surface reaction CH3CC_ads → CH2CC_ads + H_ads on NiSi(111), Ni/Si termination
functional: optB88-vdW//rev-vdW-DF2
remark: not checked against measurements
energy of reaction with all species adsorbed separately: -0.30 eV

helium–lutetium neutral-atom pair in isolation, state: lowest found, energy reference: free atoms
functional: scalar-relativistic CCSD(T)
remark: not checked against measurements
two-body interaction energy at 0.1 Å separation: 8862.4 eV
two-body interaction energy at 0.125 Å separation: 6075.0 eV
two-body interaction energy at 0.15 Å separation: 4362.5 eV
two-body interaction energy at 0.2 Å separation: 2430.6 eV
two-body interaction energy at 0.25 Å separation: 1466.9 eV
two-body interaction energy at 0.3 Å separation: 949.2 eV